Simulation summary

crystal, symmetry, theory, remark, result
tetragonal MnNiSc₂, P4/mmm, LDA, -, calculated band gap 0.0 eV
rhombohedral Fe₇Mo₆, R3̄m, PBEsol, doubtful, density of states within about 0.4 eV of the Fermi level 1.190 states/eV per atom; spin polarisation near the Fermi level -6.81 %; largest spin moment on one atom 1.159 μB
orthorhombic AsLa₂Se, Pmmn, r²SCAN+SOC, -, density of states within about 0.4 eV of the Fermi level 0.420 states/eV per atom
LuZnGe, P63/mmc, PBEsol, -, formation energy -0.6 eV/atom